First-principles data

Calculations on YSc2AuC in P4/mmm with r²SCAN yield a calculated band gap with SOC of 0.00 eV. With r2SCAN+rVV10, we obtain for Tl3InU2Se6 in C2/m a calculated band gap with SOC of 0.00 eV. Calculations on Y6Bi2TeSe3 in C2/m with HSE06 yield a calculated band gap with SOC of 0.00 eV. Calculations on Cs2Rb2KSb2As2 in C2/m with r2SCAN+rVV10 yield a calculated band gap with SOC of 0.00 eV. With r²SCAN, we obtain for ScTa5C5 in C2/m a calculated band gap with SOC of 0.00 eV. With r²SCAN, we obtain for Hf4PdAl in I422 a calculated band gap with SOC of 0.00 eV. Calculations on Pd2AuTe3 in P-3m1 with HSE06 yield a calculated band gap with SOC of 0.00 eV. With HSE06, we obtain for Nb2NiTe6 in C2/m a calculated band gap with SOC of 0.00 eV. Calculations on BaMgBi2 in I4/mmm with r2SCAN+rVV10 yield a calculated band gap with SOC of 0.00 eV. Calculations on Mg4NiBi in C2/c with HSE06 yield a calculated band gap with SOC of 0.00 eV. With r²SCAN, we obtain for Mg4PdSn in C2/c a calculated band gap with SOC of 0.00 eV. With r²SCAN, we obtain for Yb3Co in Pnma a calculated band gap with SOC of 0.00 eV. Calculations on Y2Au3Al4Sn in P-4m2 with r²SCAN yield a calculated band gap with SOC of 0.00 eV. With r²SCAN, we obtain for Ba2Ni2Sb2N in C2/m a calculated band gap with SOC of 0.00 eV. With HSE06, we obtain for Y5PTe4 in I4/mmm a calculated band gap with SOC of 0.00 eV. With r²SCAN, we obtain for Fr2MgZn3F12 in R-3m a calculated band gap with SOC of 0.00 eV.